Calculated properties

Crystal & Symmetry & Case & Theory & Remark & Result \\
\hline
hexagonal Zr5Pb3Si & P63/mcm & r2SCAN structure & r2SCAN + SOC & - & specific Sharvin conductance, (0001) plane 0.381 ×10¹⁵ S/m²; specific Sharvin conductance, (10-10) plane 0.242 ×10¹⁵ S/m²; specific Sharvin conductance, (11-20) plane 0.246 ×10¹⁵ S/m²; specific Sharvin conductance, (10-11) plane 0.353 ×10¹⁵ S/m² \\
isolated slab with 6 metal-atom layers built from bulk non-polar Pbcn HfO2 in the (100) orientation & - & indexed on a 4.9 × 5.7 × 5.2 Å cell, at +1.5% biaxial strain, bare & r2SCAN+rVV10 & this method missed its lab check & percent change in the distance between cation planes 1 and 2 with respect to the bulk (counting inward from each surface and averaging the two) -0.6 %; percent change in the distance between cation planes 2 and 3 with respect to the bulk (counting inward from each surface and averaging the two) -0.1 %; percent change in the distance between cation planes 3 and 4 with respect to the bulk (counting inward from each surface and averaging the two) -0.2 % \\
α-cristobalite SiO2(101) with 4.9 single silanols per nm² & - & reaction O-H* + SiMe3(OEt) → O-SiMe2(OEt)* + CH4 (first ligand exchange), 1.63 nm² cell & r2SCAN+rVV10 & this method missed its lab check on barriers & surface reaction barrier from the adsorbed reactant, E_act 1.95 eV; transition-state energy relative to the separated reactants 1.08 eV; energy barrier of the reverse surface reaction, from adsorbed products 3.24 eV; max(Ej − Ei) over all states i and later states j of the reaction path, including the desorbed state 1.95 eV \\
(0001) surface of α-Al2O3 with 7.3 HCl per nm² adsorbed on the clean surface & - & 1.37 nm² cell & r2SCAN+rVV10 & a rebuilt layer, which a real surface needn't reach & avg. Bader partial charge, added H on 1 O 0.62 e; average H–O bond length of added H bonded to 1 O 0.974 Å \\
α-quartz GeO2 & - & Ru interstitial (Ru_i), in the growth that favours it most, with chemical potentials relative to the elements of 0 eV for Ru & r2SCAN with HSE06 band edges & a lower state may be missing; not checked against measurements & defect formation energy at the valence band maximum (q = +1) 0.91 eV; defect formation energy at the valence band maximum (q = 0) 4.54 eV \\
cubic Mo & Im-3m & free-standing 0.67 nm thick (110) film, 3 atomic layers, with 7.1 H atoms/nm² adsorbed in an ordered layer on the top face, 300 K, current along [1-1-1] & RPBE on rescaled r2SCAN geometries & not checked against measurements & ballistic electrical conductance per unit width with a rigid -0.2 eV shift of the Fermi level 11.3 G₀/nm; ballistic electrical conductance per unit width with a rigid -0.1 eV shift of the Fermi level 11.1 G₀/nm; ballistic electrical conductance per unit width with a rigid +0.1 eV shift of the Fermi level 12.3 G₀/nm; ballistic electrical conductance per unit width with a rigid +0.2 eV shift of the Fermi level 12.7 G₀/nm \\
Cu self-diffusion along the Σ7 (111) twist grain boundary in fcc Cu & - & - & RPBE & the same calculation in r2SCAN missed its lab check & Cu vacancy formation energy 0.63 eV; E_f(Cu_i) 2.09 eV \\
a (111) superlattice of perovskite SrTiO3 and SrHfO3 & - & 1 and 1 cation planes in turn, stress-free & r2SCAN+rVV10 & not checked against measurements & ΔE vs. 0.5 SrTiO3 (perovskite) + 0.5 SrHfO3 (perovskite) 61.8 meV per formula unit \\
gaseous Sn(acac) & - & name: (acetylacetonato)tin & ωB97M-V//ωB97X-D3(BJ) & not checked against measurements; a ground state's spin is unsure & adiabatic electron affinity Eea 0.40 eV; vertical electron detachment energy of the anion 0.78 eV \\
AlN (wurtzite), La content 8.33% of all cation sites, La in alternate (0001) layers only & - & stress-free, Al44La4N48 cell, single domain & DFT-PBEsol & not checked against measurements & piezoelectric coefficient e33 1.38 C/m²; piezoelectric coefficient e31 -0.59 C/m²; piezoelectric coefficient e15 -0.51 C/m²; piezoelectric stress constant e31,f of a clamped thin film -1.01 C/m² \\
4H-SiC & P63mc & Mo on C's site, 4H polytype, hexagonal (h) C site, charge +2, Mo relaxed off the site, like an interstitial beside a vacancy, no free-carrier scattering, 1e20 defects/cm³, 300 K, relaxation-time approximation & HSE06 (partly with r2SCAN force constants) + T-matrix and Boltzmann transport & the same calculation in r2SCAN missed its lab check on dopants that give free carriers; the defect's scattering is probably a little low; from a small supercell, whose images affect the defect strongly & frequency at which the cumulative κL reaches 50% of its total 2.1 THz; Λph at 50% cumulative κph 2100 nm \\
GaN & - & Re dopant on a Ga site (ReGa), net spin 2 μB at charge +2 and 1 μB at charge +1 & DFT-HSE06 & such values missed their lab check & ΔE_rel at q = +2, initial geometry q = +1 0.58 eV; Huang–Rhys S of the final charge state +2 after a vertical transition at the geometry of charge state +1 16; effective phonon energy at charge +2, +2/+1 configuration coordinate 30 meV; ΔE_rel at q = +1, initial geometry q = +2 0.54 eV; Huang–Rhys S of the final charge state +1 after a vertical transition at the geometry of charge state +2 15; effective phonon energy at charge +1, +2/+1 configuration coordinate 29 meV \\
Ru atom dissolved interstitially in amorphous HfO2 & - & charge +2, mean over cells & PBEsol on r2SCAN geometries & not checked against measurements; a learned potential made the glass; a lower path may be missing; a saddle is unconfirmed; an electronic state is unsure & ΔE‡ for 10 Å migration from the lowest-energy site 3.15 eV \\
gas-phase oxidative addition Ir(Me-amd)(CO)2 + H2 → IrH2(Me-amd)(CO)2 & - & Me-amd: N,N'-dimethylacetamidinate & transition-state theory with Eckart tunneling on r2SCAN-D4//ωB97X-D3(BJ) & the same calculation in ωB97M-V missed its lab check on rates; may be far slower at low pressure & log₁₀[k∞(100 °C)/(cm³ molec⁻¹ s⁻¹)] -22.9; log₁₀[k∞(200 °C)/(cm³ molec⁻¹ s⁻¹)] -20.6; log₁₀[k∞(300 °C)/(cm³ molec⁻¹ s⁻¹)] -19.1; log₁₀[k∞(400 °C)/(cm³ molec⁻¹ s⁻¹)] -18.0 \\
symmetrical tilt grain boundary (11-24)[1-100] in hcp ruthenium & - & - & DFT-PBEsol & the same calculation in r2SCAN missed its lab check & excess energy of the grain boundary per unit area 2.144 J m⁻² \\
the aqueous conversion of [Ag(HSO4)(H2O)3] (roughly tetrahedral, singlet, ligand bound by 1 sulfuryl O, protonated at sulfuryl O) to [Ag(HSO4)(H2O)2] (T-shaped, singlet, ligand bound by 1 sulfuryl O, protonated at sulfuryl O) & - & balanced by liquid water; ligand, in any protonation state: sulfate & LC-ωPBE-D3(BJ)/SMD//B3LYP-D4 with no outer waters & not checked against measurements & standard free energy change ΔG° at 25 °C -2.2 kJ mol⁻¹ \\
GaAs & - & Pd dopant on a Ga site (PdGa) & G0W0@r2SCAN + r2SCAN relaxation energies & spin-orbit coupling matters here, and is left out; may be too deep; less sure for a partly filled d or f shell; a charge may not be stable; a lower state may be missing; not converged with the cell's size; not checked against measurements & transition level ε(−/2−) measured from the VBM 1.28 eV \\
orthorhombic TiSi2 & Fddd & N_i diffusion, with a the shortest axis and c the longest, at the highest saddle for diffusion within the (001) plane, N next to 3 Si and 2 Ti & DFT-r2SCAN & - & N Bader charge -1.87 e; V_Bader(N) 10.9 Å3 \\
pristine TiN (100) facet & - & N atom (in C3H8N; bonded to 2 C, and to Ti of the surface) of the adsorbed product of the step Hf(NEtMe)4 → Hf(NEtMe)3* + NEtMe*, coverage 0.86 per nm² & r2SCAN+rVV10 & the product may have lower forms & smallest bond length d(N–C) 1.44 Å; longest N–C bond 1.45 Å; N(adsorbate)-Ti(surface) bond distance 2.01 Å; height z (z = 0 at the top heavy atom of the adsorbate-free surface) 2.2 Å \\
Hf0.5Zr0.5O2 in the antipolar Pbca phase with Ca substituting on 3.12% of cation sites and O-site vacancies on 1.56% (compensating) plus 1.56% (uncompensated) of O sites & - & stress-free, one quasi-random Zr16Hf15CaO62 cell & DFT-PBEsol & not checked against measurements & energy relative to the polar orthorhombic Pca2_1 phase -11.3 meV per formula unit \\
TiCl4 adsorbed on the clean InAs(110) surface & - & coverage 0.64 per nm², intact & r2SCAN+rVV10 & - & deformation energy of the surface 0.66 eV; adsorbate deformation energy 2.83 eV; interaction energy (E_int) of the distorted fragments, adsorbate and surface -4.53 eV; ΔEc,nl on adsorption (nonlocal dispersion term) -0.44 eV; ΔZPE_ads 0.00 eV; highest adsorbate harmonic frequency 409 cm⁻¹ \\
amorphous Si3N4, surface groups: 4.3 NH2/nm² + 4.3 NH/nm² & - & reaction N-H* + MoCl5 → N-MoCl4* + HCl at a full inhibitor layer of pinacolborane (bound by HBpin + H* → BC6H12O2* + H2; 1.7 per nm²), 1.16 nm² cell, gas at 10 Pa & transition-state theory on r2SCAN+rVV10 & not checked against measurements; its edge-sharing tetrahedra may be unusually reactive; one patch of a glass that a learned potential made; other bonds change too; the slab has a lower form; with estimated vibrations & log10 of net reaction events per site per second at 250 °C, disregarding competing reactions -2.2; log10 of net reaction events per site per second at 400 °C, disregarding competing reactions -2.0; log10 of net reaction events per site per second at 550 °C, disregarding competing reactions -1.8 \\
Y/Al co-doped CaTiO3 perovskite (4 Y replacing Ca and 4 Al replacing Ti per 8 f.u.) & - & one quasi-random cell, stress-free, space group P1, pseudocubic axes a ≤ b ≤ c & r2SCAN+rVV10 & not checked against measurements & a-axis length 3.734 Å; cell parameter along the b axis 3.763 Å; unit cell parameter c 3.764 Å; V/Z 52.87 Å3 \\
intermediate in the gas-phase reaction PtCl2(CO)2 + Si2H6 → Pt(SiH3)Cl(CO)2 + SiH3Cl & - & singlet, whose only reacting bonds are the old Pt-Cl and the new Pt-Si & PBE0-D3(BJ)//ωB97X-D3(BJ) & not checked against measurements & relative enthalpy at 298 K (vs. separated reactants) -18.5 kJ mol⁻¹ \\